Calculated properties

In the lab, unstrained MoC (NaCl type, Fm-3m) shows a band gap of 0 eV (a metal, no gap). HSE06 predicts that MoC [Cmcm, orthorhombic] (on the lattice of MoB) has a calculated band gap of 0.00 eV. PET-MAD-S 1.6 (machine-learned potential) predicts that Cd2Zn2SeS3 [C2, monoclinic] has an energy of formation of -0.89 eV per atom. PBEsol predicts that Sc3PS2 [Immm] has a density of states within about 0.2 eV of the Fermi level of 0.418 states/eV per atom, a shear modulus (Hill average) of 65.73 GPa, a Young's modulus (Hill average) of 163.5 GPa, a Poisson's ratio (Hill average) of 0.244, a longitudinal speed of sound in a polycrystal of 7.290 km/s and a transverse speed of sound in a polycrystal of 4.243 km/s. r2SCAN gives ScTiZr6Cu4 [I4mm, tetragonal] (+2.4% biaxial strain in the (001) plane, other dimensions held) (remark: without LO-TO splitting) a top optical phonon of 230 cm⁻¹. r2SCAN predicts that Sr6ZrO8 [Fm-3m, cubic] (+4.5% uniaxial strain along [111]) has a lattice constant a of 10.23 Å, a density of 4.624 g/cm³, a mean distance to the nearest neighbour of 2.362 Å, a shortest distance from Sr to its first shell of neighbours of 2.541 Å, a longest distance from Sr to its first shell of neighbours of 2.620 Å and a mean transverse strain of -0.973 %. LDA gives δ-Al3Ni2 [P-3m1] (-2% uniaxial strain along [11-20]) a volume of 12.8 Å³ per atom. PET-MAD-S 1.6 (machine-learned potential) predicts that Sr2Mg4Pt2SnPb [Amm2, orthorhombic] has a shear modulus (Hill average) of 20.48 GPa, a Young's modulus (Hill average) of 54.42 GPa, a highest zone-centre vibration of the computed cell of 273.8 cm⁻¹, an energy of mixing from SrMg2PtSn and SrMg2PtPb in the I4mm structure of 0.451 meV/atom, a Poisson's ratio (Hill average) of 0.328 and a longitudinal speed of sound in a polycrystal of 3.491 km/s. PET-MAD-S 1.6 (machine-learned potential) predicts that K2CaH3F [Immm, orthorhombic] has an energy of formation of -1.19 eV per atom. r2SCAN predicts that MgAuF4 [P2_1/c, monoclinic] has a lowest optical phonon at the zone centre (negative if imaginary) of -135.7 cm⁻¹. PBEsol predicts that FeCu2Al4 [I4/mmm, tetragonal] has a density of states within about 0.2 eV of the Fermi level of 0.468 states/eV per atom, a shear modulus (Hill average) of 75.37 GPa, a Young's modulus (Hill average) of 189.4 GPa, an elastic constant C11 of 243.1 GPa, an elastic constant C12 of 49.86 GPa and an elastic constant C13 of 89.96 GPa. PBEsol+D3 predicts that CaClI [C2/m] (+1.5% uniaxial strain along [001]) has a lowest optical phonon at the zone centre (negative if imaginary) of 34.29 cm⁻¹. HSE06+D3(BJ) gives Ge4As3PSe4 [P1] an energy of formation of -0.13 eV per atom. PBEsol gives TaNi [P2_1/m, monoclinic] a Poisson's ratio (Hill average) of 0.360, a longitudinal speed of sound in a polycrystal of 4.727 km/s, a transverse speed of sound in a polycrystal of 2.208 km/s and an elastic Debye temperature of 308.0 K. MS-PBEl gives MoWSi2C4 [P3m1] a volume of 11.5 Å³ per atom. optB86b-vdW gives Li3SO4F [P-43m] a volume of 10.2 Å³ per atom. PBEsol gives FeTaF6 [Fm-3m, cubic] (-1% uniaxial strain along [001]) (remark: without LO-TO splitting) a top optical phonon of 587 cm⁻¹. HSE06+D3(BJ) gives LaIBr2 [Cmc2_1, orthorhombic] (-1% uniaxial strain along [100]) a calculated band gap of 3.38 eV. GFN1-xTB (tight binding) gives In2AlP2As [I-4m2, tetragonal] (+0.8% biaxial strain in the (001) plane) (remark: without LO-TO splitting) a top optical phonon of 359 cm⁻¹. r2SCAN gives ScVO4 [P2/c, monoclinic] a mean electron mass of 3.31 electron masses. r2SCAN predicts that Mo2IrSi3 [P4/mmm, tetragonal] (+1% biaxial strain in the (110) plane) has a strain normal to the (110) plane of -1.084 %. MS0 gives Pt2Cd [P-3m1, trigonal] (on the lattice of Pt2Ag) a density of states within about 0.2 eV of the Fermi level of 0.468 states/eV per atom and a mean Fermi velocity of 7.150 10⁵ m/s. SOGGA gives KNaZn2As2 [P-3m1] (on the lattice of KNaZn2P2) a calculated smallest direct gap of 0.706 eV. AM05 gives VWSi2C4 [P3m1, trigonal] an energy of formation of 0.13 eV per atom. HISS gives In6P3AsSb2 [P3m1, trigonal] (-1% uniaxial strain along [1-100]) a calculated smallest direct gap of 0.321 eV.